First-principles data

formula  symmetry  system  functional  remark  result
VSnNbS6  Cm  -  rev-vdW-DF2  -  N(E) within ~0.2 eV of E$_F$ 0.451 states/eV per atom; spin polarization P close to the Fermi level 14.25 %; maximum site-projected spin moment 0.752 μ_B
iron silicide Fe$_5$Si  P4/mmm, tetragonal  -  r2SCAN+SOC  -  N(E) within ~0.2 eV of E$_F$ 0.497 states/eV per atom; maximum site-projected spin moment 2.756 μ_B; maximum absolute local orbital moment 0.045 μ_B
intermetallic CaCu$_2$Sn$_2$  Cmcm, orthorhombic  -  revTPSS  -  N(E) within ~0.2 eV of E$_F$ 0.336 states/eV per atom
intermetallic Ti$_6$PtIn  Pm-3, cubic  -  DFT (r2SCAN)  -  N(E) within ~0.2 eV of E$_F$ 1.061 states/eV per atom
Pd5Ag4  I4/mmm  -  LAK  -  N(E) within ~0.2 eV of E$_F$ 0.455 states/eV per atom
vanadium cobalt germanide VCoGe$_2$  P4/nmm, tetragonal  ε$_{biax}$ = -0.5% in the (001) plane  optB88-vdW  -  N(E) within ~0.2 eV of E$_F$ 0.804 states/eV per atom; elastic strain energy 0.571 meV per atom; mean biaxial stress (tension positive) -1.351 GPa
MnHgSSe  P3m1, trigonal  -  DFT (LDA)  not the ground state  N(E) within ~0.2 eV of E$_F$ 0.195 states/eV per atom; mean Fermi velocity ⟨v$_F$⟩ 1.947 10⁵ m/s; spin polarization P close to the Fermi level -35.06 %; maximum site-projected spin moment 4.083 μ_B
strontium zinc silicide Sr$_4$ZnSi$_3$  Pmm2, orthorhombic  -  N12  -  N(E) within ~0.2 eV of E$_F$ 0.474 states/eV per atom
vanadium manganese gallium oxide VMn$_2$GaO$_6$  R3, rhombohedral  -  DFT (PBEsol)  -  N(E) within ~0.2 eV of E$_F$ 0.398 states/eV per atom; spin polarization P close to the Fermi level 98.86 %; maximum site-projected spin moment 3.532 μ_B
2H-niobium disulfide  -  -  GFN1-xTB (tight binding)  doubtful: it relaxed to a cell whose proportions differ from the given one's by over 8%  N(E) within ~0.2 eV of E$_F$ 1.461 states/eV per atom; ΔE (vs. R3m phase) 13.82 meV per atom
L1₂-ordered Pt$_3$Ag  -  -  HSEsol  doubtful  N(E) within ~0.2 eV of E$_F$ 0.557 states/eV per atom
HfPd4In3  R-3m  -  DFT (PBEsol)  -  N(E) within ~0.2 eV of E$_F$ 0.474 states/eV per atom
TaIr2  Fd-3m  -  mBEEF  -  N(E) within ~0.2 eV of E$_F$ 1.119 states/eV per atom
Ag2CuAsTe4  I-4  constrained to the Ag2CuPTe4 lattice  optB86b-vdW  -  N(E) within ~0.2 eV of E$_F$ 0.261 states/eV per atom
Cu2SnSb  P-6m2  on the lattice of Ni2SnSb  AM05  -  N(E) within ~0.2 eV of E$_F$ 0.343 states/eV per atom
hafnium oxide Hf$_4$O  Pm-3m, cubic  -  DFT (r2SCAN)  -  N(E) within ~0.2 eV of E$_F$ 0.641 states/eV per atom; G$_H$ 85.51 GPa; aggregate Young's modulus Y (VRH) 214.6 GPa; elastic constant C$_{11}$ 226.3 GPa; elastic constant C$_{12}$ 105.9 GPa; elastic constant C$_{44}$ 108.2 GPa